| Compound | Space group | Case | Functional | Remark | Result |
|---|---|---|---|---|---|
| InPS4 | I-4 | Zn on In's site | r²SCAN with HSE06 band edges | - | zero phonon line (electron capture at charge 0) 2.75 eV; relaxation energy (electron capture at charge 0) 0.75 eV; mean phonon energy (electron capture at charge 0) 34 meV; lower bound on the Huang Rhys factor (electron capture at charge 0) 22.2; classical barrier to nonradiative capture (electron capture at charge 0) 1.34 eV; emission peak if radiative (electron capture at charge 0) 2.00 eV |
| 2H-MoSe2 | - | H interstitial, growth conditions most conducive to defect formation | r²SCAN+rVV10 with HSE06 band edges | The perfect crystal gains by a distortion that a defect or a carrier set off in another calculation, so it is probably unstable at 0 K, and these numbers are for the undistorted form | formation energy with Fermi level at valence band top (charge +1) 0.95 eV; formation energy with Fermi level at valence band top (charge 0) 1.94 eV; formation energy with Fermi level at valence band top (charge -1) 3.42 eV |
| benitoite-type KCaP3O9 | - | K diffusion via vacancies, ion charge: 1, path: the easiest | r²SCAN on a learned potential's paths | - | migration barrier 0.90 eV |
| VTe2 | C2/m | (001) surface, ending in Te over V | r²SCAN+rVV10 | - | surface energy 0.20 J/m2 |
| ZrNi4As2 | P42/mnm, tetragonal | (100) slab, terminated by As over Ni | DFT-r2SCAN | - | surface energy 1.92 J/m2 |
| anti-Ruddlesden-Popper Ca4Sb2O | - | O-on-Sb antisite defect | r²SCAN+rVV10 with HSE06 band edges | - | transition level above valence band (+1/0) 1.31 eV; transition level below conduction band (+1/0) 0.23 eV; transition level above valence band (0/-1) 1.47 eV; transition level below conduction band (0/-1) 0.08 eV |
| RbPaCl6 | R-3m, rhombohedral | - | r²SCAN+rVV10 | - | energy above hull 14 meV/atom; cohesive energy 4.21 eV/atom; density 3.54 g/cm³; formation energy with spin-orbit coupling -2.280 eV/atom |
| CoBO3 | R-3c | O vacancy | r²SCAN with HSE06 band edges | - | zero phonon line (hole capture at charge 0) 2.35 eV; relaxation energy (hole capture at charge 0) 0.67 eV; mean phonon energy (hole capture at charge 0) 34 meV; lower bound on the Huang Rhys factor (hole capture at charge 0) 19.6; classical barrier to nonradiative capture (hole capture at charge 0) 1.06 eV; emission peak if radiative (hole capture at charge 0) 1.69 eV |
| Ge5As2Te8 | P-3m1, trigonal | (0001) slab, terminated by Te over As | r²SCAN+rVV10 | - | cleavage energy 21.9 meV/Å²; tensile surface stress averaged over directions 0.3 N/m |
| Li5La5Si4N12 | P-4b2, tetragonal | missing Li atom, atomic position 8i: 0.12, 0.29, 0.14 | r²SCAN with HSE06 band edges | further charges may be stable | transition level above valence band (0/-1) 0.56 eV; transition level below conduction band (0/-1) 2.97 eV |
| GaAlO3 | Pna21 | (010) surface, ending in half a plane of O over half a plane of O, Al, Ga2AlO3, O, O, Ga2AlO3, Al and 2 O, from the bulk band edges | DFT-r2SCAN | - | electron affinity 3.98 eV |
| zincblende GaAs | F-43m, cubic | Hf–vacancy pair moving on the Ga sublattice, q = -2 | DFT-r2SCAN | - | migration barrier (in all three dimensions) 1.94 eV; top of the highest hop in which the guest moves 0.49 eV |
| Mg4SnSe6 | Cc, monoclinic | missing Sn atom, growth conditions most conducive to defect formation | r²SCAN+rVV10 with HSE06 band edges | further charges may be stable | formation energy with Fermi level at valence band top (charge -4) 9.87 eV |
| WN | Cm | - | DFT-r2SCAN | - | nearest neighbours (W–N) 2.08 Å |
| AgMg2GaS4 | I-42m, tetragonal | Zn dopant on a Ga site, growth conditions most conducive to defect formation | r²SCAN with HSE06 band edges | further charges may be stable | formation energy with Fermi level in mid gap 0.33 eV |
| shandite Co3InSnS2 | - | (0001) slab, terminated by half a plane of In over S | DFT-r2SCAN | - | work function 4.64 eV |
| CuMnInTe3 | Cm, monoclinic | (010) slab, terminated by CuMnInTe3 over CuMnInTe3, from the bulk band edges | DFT-HSE06 | - | electron affinity 3.85 eV |
| Cu2Al2TeSe3 | C2, monoclinic | missing Te atom | DFT-HSE06 | - | transition level above valence band (+2/0) 0.49 eV; transition level below conduction band (+2/0) 1.60 eV; transition level above valence band (0/-1) 1.51 eV; transition level below conduction band (0/-1) 0.58 eV; transition level above valence band (-1/-2) 1.77 eV; transition level below conduction band (-1/-2) 0.32 eV |
| NpB4 | P4/mbm, tetragonal | (100) slab, terminated by NpB over B | DFT-r2SCAN | - | tensile surface stress averaged over directions 2.1 N/m |
| YxSc1−xVO4 (x = 0.25) | I41/a, tetragonal | statistically disordered mixed crystal | DFT-r2SCAN | - | volume 10.8 Å³/atom |
| Fe4Ga | I4/m | (121) surface, ending in Fe4Ga over Fe4Ga | DFT-r2SCAN | - | tensile surface stress averaged over directions 1.8 N/m |
| Ba8RhAu2 | C2/m, monoclinic | - | r²SCAN+rVV10 | - | layer thickness between outermost nuclei 5.29 Å; layer spacing in the crystal 7.84 Å; shortest contact between layers 4.61 Å |
| LaCuZnP2 | P3m1, trigonal | (10-12) slab, terminated by P over Zn, from the bulk band edges | DFT-r2SCAN | - | electron affinity 3.85 eV |
| Ra2B5O9I | Pnn2, orthorhombic | O interstitial | DD-RSH-CAM | - | transition level above valence band (0/-2) 3.50 eV; transition level below conduction band (0/-2) 3.34 eV |